Computed values

A Zn atom (bonded to 4 O; 3.98 Å from the defect) at interstitial H (charge +1; as a hydroxyl; nearest metals Zn at 2.4 Å, Zn at 2.5 Å, Zn at 2.6 Å, Zn at 3.2 Å and Zn at 3.2 Å) in amorphous GaZnO_x (Ga/Zn = 1/2) was studied in HSE06 on r2SCAN geometries (remark: such values missed their lab check; a learned potential made the glass), where its C_Q(⁶⁷Zn) equals 18.6 MHz.

Within LAK on r2SCAN geometries, a Zn atom (bonded to 4 O; 2.47 Å from the defect) at interstitial H (charge +1; as a hydroxyl; nearest metals Zn at 2.3 Å, Zn at 2.4 Å, Zn at 2.5 Å, Zn at 2.6 Å and Zn at 3.1 Å) in amorphous InZnO_x (In/Zn = 1/5) (remark: such values missed their lab check; a learned potential made the glass; the sign means little, as η is near 1) is found to have a C_Q(⁶⁷Zn) of -12.4 MHz.

A Zn atom (bonded to 4 O; 3.56 Å from the defect) at an O vacancy (charge +2; the missing O was bonded to 4 Zn; nearest metals Zn at 2.0 Å, Zn at 2.2 Å, Zn at 2.6 Å, Zn at 2.9 Å and Zn at 3.3 Å) in amorphous Ga-Zn oxide (Ga:Zn = 1:5) was studied in r2SCAN (remark: such values missed their lab check; a learned potential made the glass), where its C_Q(⁶⁷Zn) equals 22.4 MHz and its EFG asymmetry parameter η equals 0.87.

A Zn atom (bonded to 4 O; to 3 O without the defect; 3.70 Å from the defect) at an O vacancy holding two H (charge +2; as one H on metal and a hydroxyl; the missing O was bonded to 2 In and 1 Zn; nearest metals Zn at 1.9 Å, In at 2.0 Å, In at 2.0 Å, In at 3.2 Å and Zn at 3.9 Å) in amorphous InZnO_x (In/Zn = 1/2) was studied in LAK on r2SCAN geometries (remark: such values missed their lab check; a learned potential made the glass), where its C_Q(⁶⁷Zn) equals 43.8 MHz.

Within LAK on r2SCAN geometries, a Zn atom (bonded to 5 O; 2.52 Å from the defect) at two interstitial H from a split H2 (charge 0; as one H on metal and a hydroxyl; the metals nearest to either H are Zn at 1.7 Å, In at 2.1 Å, Zn at 2.5 Å, Zn at 2.5 Å and In at 2.7 Å) in a-InGaZnO4 (cooling rate 270 K/ps) (remark: such values missed their lab check; a learned potential made the glass) is found to have a C_Q(⁶⁷Zn) of 23.4 MHz.

Within HSE06 on r2SCAN geometries, a Zn atom (bonded to 4 O; 3.32 Å from the defect) at an O vacancy with one H 2.7 Å away (charge -1; as H on metal; the missing O was bonded to 1 In and 3 Zn; the metals nearest to the vacant site are Zn at 1.6 Å, Zn at 1.8 Å, In at 2.0 Å, Zn at 2.2 Å and Zn at 3.1 Å) in non-crystalline In–Ga–Zn oxide with [In]:[Ga]:[Zn] = 5:1:6 (remark: such values missed their lab check; a learned potential made the glass; it may ionize in a larger cell; metals trap two of the electrons, and in HSE06 such forms are almost never as stable as charge +1) is found to have a C_Q(⁶⁷Zn) of 25.6 MHz.

A Zn atom (bonded to 4 O at 1.94 to 2.00 Å) in amorphous InZnO_x (In/Zn = 1/1) (defect-free quenched configuration #6) was studied in r2SCAN (remark: such values missed their lab check; a learned potential made the glass), where its C_Q(⁶⁷Zn) equals 29.5 MHz and its EFG asymmetry parameter η equals 0.22.

Within LAK on r2SCAN geometries, a Zn atom (bonded to 4 O; 3.73 Å from the defect) at an O vacancy holding two H (charge +2; as one H on metal and a hydroxyl; the missing O was bonded to 3 In and 1 Zn; nearest metals Zn at 1.9 Å, In at 2.1 Å, In at 2.2 Å, Ga at 3.7 Å and In at 3.8 Å) in non-crystalline In–Ga–Zn oxide with [In]:[Ga]:[Zn] = 2:1:2 (remark: such values missed their lab check; a learned potential made the glass) is found to have a C_Q(⁶⁷Zn) of 16.1 MHz.

A Zn atom (bonded to 5 O; 3.36 Å from the defect) at an O vacancy holding two H (charge 0; as two H on metals; the missing O was bonded to 3 In and 1 Zn; nearest metals In at 1.7 Å, Zn at 2.3 Å, In at 2.4 Å, In at 2.7 Å and In at 3.6 Å) in amorphous In-Zn oxide (In:Zn = 1:3) was studied in HSE06 on r2SCAN geometries (remark: such values missed their lab check; a learned potential made the glass), where its C_Q(⁶⁷Zn) equals 24.1 MHz.

A Zn atom (bonded to 4 O; 2.74 Å from the defect) at an O vacancy holding two H (charge 0; as two H on metals; the missing O was bonded to 2 In and 2 Zn; nearest metals Zn at 1.8 Å, In at 2.2 Å, In at 2.4 Å, Zn at 2.6 Å and Ga at 3.3 Å) in non-crystalline In–Ga–Zn oxide with [In]:[Ga]:[Zn] = 1:1:2 was studied in HSE06 on r2SCAN geometries (remark: such values missed their lab check; a learned potential made the glass; the sign means little, as η is near 1), where its C_Q(⁶⁷Zn) equals 23.3 MHz.

Within r2SCAN, a Zn atom (neighbours O at 2.00, 2.02 and 2.03 Å; H at 1.64 Å; nearest metal Zn at 2.86 Å; 1.64 Å from the defect) at interstitial H (charge -1; as H on metal; nearest metals Zn at 1.6 Å, Zn at 1.8 Å, Zn at 2.7 Å, Zn at 3.0 Å and Ga at 3.1 Å) in non-crystalline In–Ga–Zn oxide with [In]:[Ga]:[Zn] = 1:1:4 (remark: such values missed their lab check; a learned potential made the glass; usually not the lowest form at this charge) is found to have a C_Q(⁶⁷Zn) of -18.2 MHz and an EFG asymmetry parameter η of 0.33.

A Zn atom (bonded to 4 O; 3.04 Å from the defect) at interstitial H (charge +1; as a hydroxyl; nearest metals Ga at 2.5 Å, Zn at 2.6 Å, In at 3.0 Å, Zn at 3.0 Å and Zn at 3.1 Å) in non-crystalline In–Ga–Zn oxide with [In]:[Ga]:[Zn] = 1:3:6 was studied in LAK on r2SCAN geometries (remark: such values missed their lab check; a learned potential made the glass), where its C_Q(⁶⁷Zn) equals -24.3 MHz.

Within HSE06 on r2SCAN geometries, a Zn atom (bonded to 4 O; 3.93 Å from the defect) at an O vacancy holding two H (charge +2; as one H on metal and a hydroxyl; the missing O was bonded to 4 In; nearest metals In at 2.2 Å, In at 2.2 Å, In at 2.5 Å, Zn at 3.0 Å and In at 3.1 Å) in non-crystalline In–Ga–Zn oxide with [In]:[Ga]:[Zn] = 2:1:3 (remark: such values missed their lab check; a learned potential made the glass; includes a lasting rearrangement of the glass) is found to have a C_Q(⁶⁷Zn) of -13.2 MHz.